Li2MgSi [P-43m], Mg on Li's site, site 3d at 0.5 0 0, in the growth that favours it most
functional: r²SCAN with HSE06 band edges
defect formation enthalpy with the Fermi energy at midgap: 0.26 eV

N2SiSr [P2_1/c], Si on the N site, Wyck. 4e, frac. coords 0.28 0.73 0.12, defect's lowest-energy growth limit
functional: r²SCAN with HSE06 band edges
remark: further charges may be stable
defect formation enthalpy with the Fermi energy at midgap: 4.14 eV